ordered Hf0.5Zr0.5O2 (Pc), nearest-neighbor V(O)–Sc(Hf) pair, polar orthorhombic phase, Hf and Zr in alternate (001) planes, charge 0, spin 1/2, on the O site with 2 Hf and 1 Zr at a mean 2.11 Å, about C1 symmetry, nucleus: Zr with 6 O at 2.02 to 2.22 Å, with the most spin; PBEsol on HSE06 geometries; ⁹¹Zr quadrupole coupling constant CQ: -59.6 MHz; site spin magnetisation (Voronoi-cell integration): 0.231 electrons
monoclinic ZrO2 (P21/c), C on O's site next to Y on Zr's site, charge +2, spin 1/2, on the O site with 3 Zr at a mean 2.09 Å, about C1 symmetry, nucleus: Zr with 7 O at 2.10 to 2.23 Å, 2.93 Å from the atom with the most spin; r2SCAN on HSE06 geometries; ⁹¹Zr quadrupole coupling constant CQ: 21.0 MHz; site spin magnetisation (Voronoi-cell integration): 0.012 electrons